According to PBE0@PBE, tetragonal Mg14LiSbO16 in P4/mmm has a computed band gap of 2.9 eV.